First-principles data

MACE-MPA-0+D3(BJ) (machine-learned potential) predicts that LiBiHf2O6 (lithium bismuth hafnium oxide) (C2/m) (-0.8% (001) biaxial strain) has a volume of 15.2 Å³/atom.